NiAgAl₃ (space group P3m1) by N12-SX → density of states within about 0.4 eV of the Fermi level 0.173 states/eV per atom
PtAg₄ (space group I4/m) by r²SCAN+D3(BJ) → density of states within about 0.4 eV of the Fermi level 0.262 states/eV per atom